Ba₂NF (space group R3̄m) by r²SCAN (remark: without LO-TO splitting) -> ω_max(Γ) 391 cm⁻¹
Ta₃B₂ (space group P4/mbm) by PET-OMAD-S (machine-learned potential) -> shear modulus (VRH average) 164.4 GPa, E_VRH 403.7 GPa, elastic stiffness constant C11 472.9 GPa, elastic stiffness constant C12 124.7 GPa, elastic stiffness constant C13 153.6 GPa, elastic stiffness constant C33 418.1 GPa
W2CrSi2C5 (space group P3m1) by LDA -> DOS within ~0.2 eV of E_F 0.439 states/eV per atom, spin polarisation in the vicinity of the Fermi level 11.62 %, largest on-site spin moment 1.189 μ_B
Sn₆S₅Te (space group C2/m) by r2SCAN-L (remark: doubtful: it includes the strain energy of another functional's geometry) -> heat of formation -0.39 eV/atom